formula & system & functional & remark & result \\
\hline
(0001) surface of titanium carrying 0.8 I per nm² on the terrace & etch step *TiI2 + *I → TiI3(g) (the Ti is an adatom, and takes I from the terrace), 1.19 nm² supercell & rev-vdW-DF2//r²SCAN+rVV10 & not checked against measurements; its electronic state is in doubt; r2SCAN+rVV10's magnetism here may be an artefact; the open-shell product is less sure & reaction energy (to the separated products) 5.95 eV; desorption energy of the gaseous product 5.85 eV \\
gas-phase fragmentation of HfF$_{4}$⁺ to F⁺ and neutral HfF$_{3}$ & - & ωB97M-V//ωB97X-D3(BJ) & not checked against measurements & dissociation energy at 0 K 10.33 eV \\
W_3/θ-TaN(0001):NH (1 ML, on the next N sites) & most stable structure located, not reacted with the substrate & RPBE & the same calculation in r2SCAN+rVV10 missed its lab check; rests on an intact structure that is metastable against reacting with the surface; an idealized termination & binding energy per atom against isolated adatoms (positive if bound) 0.86 eV; energy to detach one atom as an isolated adatom 2.09 eV; energy per atom relative to the bulk metal 3.22 eV; binding energy per atom against free atoms (positive if bound) 4.44 eV \\
the reaction BHOH* → BH* + OH* on Ru(0001) & - & harmonic transition-state theory on r²SCAN+rVV10//rev-vdW-DF2 & the same calculation in rev-vdW-DF2 missed its lab check on barriers; a bond is so stretched that an adsorbate may be little more than its pieces & log10 of the forward rate constant in s⁻¹ (200 °C) -5.7; log10 of the forward rate constant in s⁻¹ (300 °C) -2.6; log10 of the forward rate constant in s⁻¹ (400 °C) -0.4 \\